{"formula": "Sr3Hf3O6(BO3)2", "sg": "P-62m, hexagonal", "xc": "r2SCAN", "net magnetic moment μ [μ_B/atom]": 0.0}
{"formula": "Y5Pt2", "sg": "C2/c, monoclinic", "xc": "r2SCAN", "net magnetic moment μ [μ_B/atom]": 0.0}
{"formula": "Ge2C", "sg": "I41/amd", "xc": "r2SCAN", "net magnetic moment μ [μ_B/atom]": 0.0}
{"formula": "NaTl2Bi", "sg": "Fm-3m", "xc": "r2SCAN", "net magnetic moment μ [μ_B/atom]": 0.0}
{"formula": "KScOF2", "sg": "P4/mmm, tetragonal", "xc": "r2SCAN", "net magnetic moment μ [μ_B/atom]": 0.0}
{"formula": "potassium lanthanum sulfide", "sg": "R-3m, rhombohedral", "xc": "r²SCAN+rVV10", "net magnetic moment μ [μ_B/atom]": 0.0}
{"formula": "CuAl2Te3I", "sg": "Cm, monoclinic", "xc": "r²SCAN+rVV10", "net magnetic moment μ [μ_B/atom]": 0.0}
{"formula": "MgNiF6", "sg": "P312, trigonal", "xc": "r²SCAN+U", "net magnetic moment μ [μ_B/atom]": 0.0}
{"formula": "KGa2Al2", "sg": "I4/mmm, tetragonal", "xc": "r2SCAN", "net magnetic moment μ [μ_B/atom]": 0.0}
{"formula": "TiMo2C2", "sg": "P-3m1, trigonal", "xc": "PBEsol", "net magnetic moment μ [μ_B/atom]": 0.0}
{"formula": "magnesium fluoride", "sg": "I4/m, tetragonal", "xc": "r2SCAN", "net magnetic moment μ [μ_B/atom]": 0.0}
{"formula": "KSnSb", "sg": "P3m1, trigonal", "xc": "r²SCAN+rVV10", "net magnetic moment μ [μ_B/atom]": 0.0}
{"formula": "Lu8Te", "sg": "P-62m, hexagonal", "xc": "r²SCAN+rVV10", "net magnetic moment μ [μ_B/atom]": 0.0}
{"formula": "CaN8", "sg": "Im-3m, cubic", "xc": "r2SCAN", "net magnetic moment μ [μ_B/atom]": 0.0}
{"formula": "ScI3", "sg": "R-3", "xc": "HSE06+D3", "net magnetic moment μ [μ_B/atom]": 0.0}
{"formula": "La3Po4", "sg": "I-43d, cubic", "xc": "r2SCAN", "net magnetic moment μ [μ_B/atom]": 0.0}
{"formula": "GaRhO3", "sg": "R-3, rhombohedral", "xc": "r2SCAN", "net magnetic moment μ [μ_B/atom]": 0.0}
{"formula": "Ca2Cu2Br", "sg": "P6_3/mmc, hexagonal", "xc": "r²SCAN+rVV10", "net magnetic moment μ [μ_B/atom]": 0.0}
{"formula": "ordered Ba0.5Sr0.5In2P2", "sg": "P-3m1, trigonal", "xc": "PBE", "net magnetic moment μ [μ_B/atom]": 0.0}
{"formula": "PtPo2", "sg": "P-3m1", "xc": "r²SCAN+rVV10", "net magnetic moment μ [μ_B/atom]": 0.0}
{"formula": "MgAl4Sb5", "sg": "I-4, tetragonal", "xc": "r²SCAN+rVV10", "net magnetic moment μ [μ_B/atom]": 0.0}
{"formula": "InSb2Se4Br", "sg": "C2/m, monoclinic", "xc": "HSE06+D3", "net magnetic moment μ [μ_B/atom]": 0.0}
{"formula": "K2S2O5", "sg": "P21/m", "xc": "r²SCAN+rVV10", "net magnetic moment μ [μ_B/atom]": 0.0}
{"formula": "Pt2TeCl2", "sg": "Ibam, orthorhombic", "xc": "PBE", "net magnetic moment μ [μ_B/atom]": 0.0}
{"formula": "Rb2Cd(CO3)2", "sg": "R-3m, rhombohedral", "xc": "r2SCAN", "net magnetic moment μ [μ_B/atom]": 0.0}
{"formula": "Pd3Bi5Sb", "sg": "P31m, trigonal", "xc": "r2SCAN", "net magnetic moment μ [μ_B/atom]": 0.0}
{"formula": "LaCuSb2", "sg": "P4/nmm", "xc": "r2SCAN", "net magnetic moment μ [μ_B/atom]": 0.0}
{"formula": "ThHg2", "sg": "P6_3/mmc, hexagonal", "xc": "r2SCAN", "net magnetic moment μ [μ_B/atom]": 0.0}
{"formula": "LiZnSbO4", "sg": "Imma, orthorhombic", "xc": "r2SCAN", "net magnetic moment μ [μ_B/atom]": 0.0}
{"formula": "BaMg2Cu2", "sg": "I4/mmm, tetragonal", "xc": "r2SCAN", "net magnetic moment μ [μ_B/atom]": 0.0}
{"formula": "KBCN", "sg": "Cc, monoclinic", "xc": "r²SCAN+rVV10", "net magnetic moment μ [μ_B/atom]": 0.0}
{"formula": "CaNiZnSi2", "sg": "I4mm, tetragonal", "xc": "r2SCAN", "net magnetic moment μ [μ_B/atom]": 0.0}